cubic LiRhGa2 (331) surface in Fm-3m | DFT (r2SCAN) | work function 3.72 eV
tetragonal NbRu (112) surface in P4/mmm | DFT (r2SCAN) | work function 3.91 eV